[PBE] Ta3B2Si (P-3m1, trigonal), uniaxial strain ε = +1.6% along [0001]: DOS near EF (about ±0.2 eV) = 0.410 states/eV per atom
[r2SCAN] SnNbPb2O6 (P4mm, tetragonal): DOS near EF (about ±0.2 eV) = 0.142 states/eV per atom
[PBEsol] ErSi2 (P6/mmm), +1% uniaxial strain along [0001] (remark: doubtful: the cells may be in different spin or electronic states, so their differences needn't come from the stated change): DOS near EF (about ±0.2 eV) = 3.386 states/eV per atom, mean carrier speed at the Fermi energy = 0.580 10⁵ m/s, spin polarisation in the vicinity of the Fermi level = -90.67 %, max. atomic spin moment ms = 2.368 μB, E(ε) − E(0) = 32.54 meV per atom
[TPSS] Ge2SbGaTe5 (P3m1, trigonal), +2% biaxial (0001) strain at constant perpendicular cell length (remark: doubtful): DOS near EF (about ±0.2 eV) = 0.246 states/eV per atom
[PBE] Co3Ni4Cu (P2/m): DOS near EF (about ±0.2 eV) = 1.258 states/eV per atom, spin polarisation in the vicinity of the Fermi level = -74.27 %, max. atomic spin moment ms = 1.806 μB
[PBE] NiMnCoFe (Pmmm, orthorhombic): DOS near EF (about ±0.2 eV) = 1.341 states/eV per atom, mean carrier speed at the Fermi energy = 2.606 10⁵ m/s, spin polarisation in the vicinity of the Fermi level = 37.22 %, max. atomic spin moment ms = 1.658 μB
[PBE] L11 CuNi (R-3m, rhombohedral) (remark: doubtful): DOS near EF (about ±0.2 eV) = 0.804 states/eV per atom
[LDA] delta′-niobium mononitride (P63/mmc, hexagonal): DOS near EF (about ±0.2 eV) = 0.201 states/eV per atom, mean carrier speed at the Fermi energy = 4.882 10⁵ m/s
[LDA] GeSc2Se2Te2 (R3m, rhombohedral), ε_biax = +3% in the (0001) plane: DOS near EF (about ±0.2 eV) = 0.283 states/eV per atom
[PBEsol] Sn2Ag5Zr (Pmm2, orthorhombic): DOS near EF (about ±0.2 eV) = 0.440 states/eV per atom
[PBEsol] rutile tungsten(IV) oxide, ε_biax = -0.8% in the (001) plane: DOS near EF (about ±0.2 eV) = 0.294 states/eV per atom, E(ε) − E(0) = 3.244 meV per atom, mean in-plane stress (negative in compression) = -5.593 GPa
[PBEsol] WZrNa2S4 (P-6m2, hexagonal): DOS near EF (about ±0.2 eV) = 0.721 states/eV per atom
[LDA] SbCoS3 (P4mm), at 7.5 GPa: DOS near EF (about ±0.2 eV) = 0.714 states/eV per atom
[PBEsol] γ-CuTi-type AgTi, +1.5% strain along the [100] axis, no transverse cell relaxation: DOS near EF (about ±0.2 eV) = 0.453 states/eV per atom, mean carrier speed at the Fermi energy = 4.079 10⁵ m/s, E(ε) − E(0) = 2.091 meV per atom, stress along the uniaxial loading direction (positive for tension) = 3.075 GPa
[PBE] CuCl2, sheet, +1% biaxial strain in its plane (remark: doubtful): DOS near EF (about ±0.2 eV) = 1.063 states/eV per atom
[PBE] VMoN2 (P4/mmm): DOS near EF (about ±0.2 eV) = 0.797 states/eV per atom, spin polarisation in the vicinity of the Fermi level = 15.47 %, max. atomic spin moment ms = 0.547 μB
[PW91] InCu2Ag3 (P-6m2, hexagonal), ε_biax = -1.5% in the (0001) plane (remark: doubtful): DOS near EF (about ±0.2 eV) = 0.241 states/eV per atom, E(ε) − E(0) = 5.091 meV per atom
[PBE] Pb3Sn2Si3 (Pm, monoclinic): DOS near EF (about ±0.2 eV) = 0.415 states/eV per atom
[TPSS] Ag4PdNiSn2 (Pm): DOS near EF (about ±0.2 eV) = 0.426 states/eV per atom
[rSCAN] InNiCo (P3m1, trigonal): DOS near EF (about ±0.2 eV) = 0.658 states/eV per atom, spin polarisation in the vicinity of the Fermi level = -42.33 %, max. atomic spin moment ms = 1.459 μB
[LDA] AlCuRbN2 (P-4m2, tetragonal), ε_biax = -1% in the (001) plane: DOS near EF (about ±0.2 eV) = 0.329 states/eV per atom, spin polarisation in the vicinity of the Fermi level = 20.41 %, max. atomic spin moment ms = 0.338 μB
[r2SCAN] Ge2SSe3 (P3m1): DOS near EF (about ±0.2 eV) = 0.135 states/eV per atom
[r2SCAN] SnGe (Imm2, orthorhombic), ε_biax = -1% in the (010) plane (remark: doubtful): DOS near EF (about ±0.2 eV) = 0.066 states/eV per atom
[LDA] MoTiS4 (P-6m2, hexagonal) (remark: doubtful): DOS near EF (about ±0.2 eV) = 0.216 states/eV per atom